DFT results

monoclinic Ti₅Pd₅Pt₂ (C2/m) by r2SCAN → computed energy gap including spin-orbit interaction 0.00 eV
monoclinic PtAuF₆ (C2/c) by r2SCAN → mean atomic spin moment of gold including its induced spin density 1 μB
trigonal NaMgInBr₆ (P3̄1c) by r²SCAN+rVV10 → shortest Mg–Br bond length 2.67 Å, shortest In–Br bond length 2.69 Å, shortest Na–Br bond length 2.95 Å
orthorhombic CsKHfO₃ (Cmcm) by r2SCAN → hole eff. mass (c direction) 0.99 m0, effective mass of holes in the a direction 14 m0, b-axis hole effective mass 39 m0
cubic lead magnesium tungstate (Fm3̄m) by r2SCAN → formation energy from the elements -2.08 eV/atom
tetragonal RhPd₆Au (P4/mmm) by r2SCAN → rhodium 4d occupation number per atom 8.1, mean energy of the filled rhodium 4d states measured from the Fermi level -2.54 eV, palladium 4d occupation number per atom 9.3, mean energy of the filled palladium 4d states measured from the Fermi level -2.59 eV, gold 5d occupation number per atom 9.7, mean energy of the filled gold 5d states measured from the Fermi level -4.07 eV
orthorhombic K₂GeP₂ (Ibam) by r²SCAN+rVV10 → conduction-band effective mass 1.10 m0
rhombohedral Rb₂RhU₃O₁₂ (R3̄m) by HSE06 → computed band gap Eg 1.58 eV
monoclinic Sr₃Ag₂Ga₄ (C2/m) by r2SCAN → Bader volume averaged over Sr sites 19.9 Å3, Bader volume averaged over Ag sites 29.2 Å3, Bader volume averaged over Ga sites 27.6 Å3
Pd2AuIn2 (Cmc21) by r2SCAN → bulk modulus B0 120 GPa
tetragonal Rb₂SrSnO₄ (I4̄) by r2SCAN → shortest Sn–O bond length 1.97 Å, shortest Sr–O bond length 2.37 Å, shortest Rb–O bond length 2.79 Å
orthorhombic Mg₈In₃Bi₂ (Cmmm) by r2SCAN → bismuth 6p occupation number per atom 4.8, mean energy of the filled bismuth 6p states measured from the Fermi level -3.04 eV
monoclinic Nb₁₅MoO₄₁ (C2) by HSE06 → computed spin-resolved band gap (one channel) 3.48 eV
monoclinic Mg₃PtGa₃ (C2/m) by r2SCAN → single-crystal elastic constant C11 147 GPa, single-crystal elastic constant C12 54.7 GPa, single-crystal elastic constant C13 42.7 GPa, single-crystal elastic constant C22 55.8 GPa, single-crystal elastic constant C23 62.5 GPa, single-crystal elastic constant C33 129 GPa
ScRh4CuAl2 (P4/mmm) by r2SCAN → formation energy from the elements -0.89 eV/atom
monoclinic Sr₂CeHfO₆ (P2₁/c) by r2SCAN → formation energy from the elements -3.52 eV/atom
Rb2GdF5 (Pnma) by r2SCAN → Gd NQCC (absolute value) 341 MHz, highest NQR transition frequency for Gd 174 MHz
monoclinic BaPt₂SnAs (P2₁/m) by r2SCAN → real dielectric function ε1(633 nm) -6.6, imaginary part of the relative permittivity at 633 nm 14
FrY5S8 (C2/m) by r²SCAN + spin-orbit coupling → energy separation of the spin-split valence bands 0.00 meV, spin-splitting parameter α of the valence band 0.00 eV Å, conduction-band spin splitting 0.00 meV, CB spin-splitting coefficient α 0.00 eV Å
tetragonal La₂Cu₄AgSn₃ (P4̄m2) by r2SCAN → silver 4d occupation number per atom 9.8, mean energy of the filled silver 4d states measured from the Fermi level -5.17 eV, tin 5s occupation number per atom 1.4, mean energy of the filled tin 5s states measured from the Fermi level -7.72 eV, tin 5p occupation number per atom 3.2, mean energy of the filled tin 5p states measured from the Fermi level -2.66 eV
monoclinic Tl₂SrP₂O₆ (C2/m) by r2SCAN → shortest P–O bond length 1.53 Å, shortest Sr–O bond length 2.48 Å, shortest Tl–O bond length 2.92 Å
DyTiO3Cl (C2/m) by r²SCAN shifted to the HSE06 gap → refractive index at 589 nm at 42° to the c axis 2.04, refractive index along the b axis at 589 nm 2.05, refractive index at 589 nm in a direction 25° from the a axis 2.09
orthorhombic Y₅MgPd₆ (Immm) by r2SCAN → ε2 at 3 eV excluding the intraband (Drude) term 5.8, ε2 at 5 eV excluding the intraband (Drude) term 8.0
rhombohedral Bi₂HgPdO₆ (R3) by r2SCAN → palladium 4d occupation number per atom 7.9, normalized first moment of the occupied Pd 4d projected density of states about the VBM -3.89 eV, oxygen 2p occupation number per atom 5.0, normalized first moment of the occupied O 2p projected density of states about the VBM -3.15 eV